Calculated properties

compound & space group & method & result \\
\hline
Rb2BaMgF6 & P21/c & r²SCAN & average net Bader charge per Rb atom 0.90 e; average net Bader charge per Ba atom 1.69 e; average net Bader charge per Mg atom 1.79 e; average net Bader charge per F atom -0.88 e \\
CuAuZn$_{6}$ & P$\bar{1}$, no. 2 & r²SCAN & density of states at the Fermi level 0.23 per eV per atom \\
AlSiTe$_{3}$ & P$\bar{3}$1m, no. 162 & r2SCAN+rVV10 & shear modulus 18.2 GPa; modulus of elasticity 45.3 GPa; Poisson's coefficient ν 0.25; crystal density 4.99 g/cm³; bulk modulus −V(∂P/∂V) 23.4 GPa; universal anisotropy index A^U 4.5 \\
AgAu3Zn2 & Cmmm & r²SCAN & L* value 90; redness (a*) 3; CIELAB b* 12; C* 12 \\